{"compound": "rutile-type cobaltous fluoride", "system": "-4.5% biaxial strain parallel to (001)", "method": "PBEsol", "remark": "doubtful", "strain energy Es [meV/atom]": 25.37}
{"compound": "Ru5Pt3", "space_group": "Pmm2", "system": "-1% uniaxial strain along [100]", "method": "PET-OMAD-S (machine-learned potential)", "strain energy Es [meV/atom]": 1.765, "tension-positive uniaxial stress [GPa]": -4.125}